Computed values

| Formula | Symmetry | Case | Method | Remark | Result |
|---|---|---|---|---|---|
| As1 Br1 Sr2 | R$\bar{3}$m, #166 | +2.4% biaxial strain in the (0001) plane | PBEsol | - | total energy per atom referenced to zero strain 7.057 meV per atom; average in-plane stress (σ$_{xx}$ + σ$_{yy}$)/2 (tensile > 0) 1.438 GPa |
| lithium indium ditelluride | P$\bar{3}$m1, #164 | - | GAM | doubtful: the gap is so narrow that the bands may be inverted | hole eff. mass (directional harmonic avg.) 0.411 m₀ |
| Co3 Mo1 Si4 | R3, #146 | - | HSE06 | - | min. optical phonon freq. at Γ (imag. as negative) 173.0 1/cm |
| Co4 Ge4 Nb1 Ta3 | P$\bar{4}$3m, #215 | - | r²SCAN+rVV10 | - | computed minimum direct band gap 1.734 eV |